DFT-PBEsol run on BaHg2Si2Se7 (space group Pc) finished: shortest distance from Hg to its first shell of neighbours = 2.506 Å, longest distance from Hg to its first shell of neighbours = 2.660 Å
DFT-PBEsol run on Hg5SeTe4 (space group Cm) finished: shortest distance from Hg to its first shell of neighbours = 2.666 Å, longest distance from Hg to its first shell of neighbours = 2.828 Å